GGA-PBEsol gives SrPdInGa3 (space group No. 63) (remark: doubtful: the cell and its end members may not have kept one structure) a mixing energy relative to SrPdIn4 and SrPdGa4 in the Cmcm structure of 12.23 meV atom⁻¹.